formula, space group, case, theory, DOS near E_F (about ±0.4 eV) [states/eV per atom]
La4GePTe2, P2/m, "Br replacing P, site fraction 1/4", DFT-r2SCAN, 0.380